According to transition-state theory on rev-vdW-DF2//r2SCAN+rVV10, the reaction RuO4 → RuO4* (in which the surface's Si-N bond parts) at a full inhibitor layer of acetylacetone (enol) (bound by Hacac + NH2* → C5H7O2* + NH3; 3.4 per nm²), less one molecule per cell, on amorphous Si3N4 film surface with NH2 and NH site densities of 4.3 and 4.3 nm⁻², respectively (1.16 nm² cell, gas at 10 Pa) (remark: not checked against measurements; from a constrained structure, not a true saddle; its edge-sharing tetrahedra may be unusually reactive; one patch of a glass that a learned potential made; other bonds change too; the slab has a lower form; with estimated vibrations) has a log10 of the rate constant of the reaction from the adsorbed state in s⁻¹ (250 °C) of -29.5.
At the transition-state theory on rev-vdW-DF2//r2SCAN+rVV10 level, the reaction HfCp(NMe2)3 → Hf(C5H5)(NMe2)2* + NMe2* (HfCp(NMe2)3 = (cyclopentadienyl)tris(dimethylamido)hafnium) at a full inhibitor layer of 1-hexyne (bound by BuCCH → C6H9* + ½ H2; 5.4 per nm²) on bare tungsten(110) (1.48 nm² cell, gas at 10 Pa) (remark: not checked against measurements; from a constrained structure, not a true saddle; with estimated vibrations) shows a log10 of the rate constant of the reaction from the adsorbed state in s⁻¹ (250 °C) of -87.8.
At the transition-state theory on rev-vdW-DF2//r2SCAN+rVV10 level, the reaction MoOCl4 → MoOCl3* + Cl* (opening one of the surface's Si-O bonds) on amorphous SiO2 with 4.1 Si-CH3 per nm² (1.45 nm² cell, gas at 10 Pa) (remark: this method missed its lab check on sticking probabilities; a higher saddle may lie on the way; may include the release of crowding strain; one patch of a glass that a learned potential made; the slab may have a lower form; with estimated vibrations) shows a log10 of the rate constant of the reaction from the adsorbed state in s⁻¹ (250 °C) of -0.2.
At the transition-state theory on HSE06-D3(BJ)//r2SCAN+rVV10 level, the reaction Ru(cymene)(chd) → Ru(cymene)* + chd (Ru(cymene)(chd) = (1,3-cyclohexadiene)(p-cymene)ruthenium) on a-Al2O3 (7.2 OH/nm²) (1.11 nm² cell, gas at 10 Pa) (remark: r2SCAN+rVV10 missed its lab check on sticking probabilities; a lower path may exist; crowded by its periodic images; includes a surface proton's move; one patch of a glass that a learned potential made; the products lie above the transition state; the saddle may be that of another motion; the slab has a lower form; with estimated vibrations) shows a log10 of the rate constant of the reaction from the adsorbed state in s⁻¹ (250 °C) of -3.1.